## initially clean, unterminated 4H-SiC(11-20) after adsorbing 14.9 nm⁻² of O, 1.07 nm² surface cell
r2SCAN+rVV10 results
remark: a lower structure may exist; a rebuilt layer, which a real surface needn't reach; from a provisional projection
initial-state average ICOHP of the back bonds to C left unbroken, for surface Si that gains 1 added O neighbours: -7.04 eV
ICOHP_avg,after of retained Si–C back bonds for surface Si coordinated by 1 added O: -7.02 eV